First-principles data

We ran DFT-r2SCAN on Zr at the Σ9 (221)[1-10] symmetric tilt grain boundary in fcc Rh (substituting for Rh 1.7 Å from the boundary plane, one solute atom per 0.87 nm²) (remark: this method missed its lab check) and found that its dopant or impurity segregation energy, bulk Rh substitutional site as zero (negative if trapped) is -0.10 eV.